First-principles data

In2AlSb3 (#119)
functional: r2SCAN+rVV10
shear modulus G: 25 GPa
E: 65 GPa

Hf3Pt4Sb4 (#215)
functional: DFT-r2SCAN
shear modulus G: 52 GPa
E: 137 GPa

CaCTeO5 (#61)
functional: DFT-r2SCAN
shear modulus G: 33 GPa
E: 83 GPa

Heusler Ru2MnSn
functional: DFT-r2SCAN
shear modulus G: 109 GPa
E: 277 GPa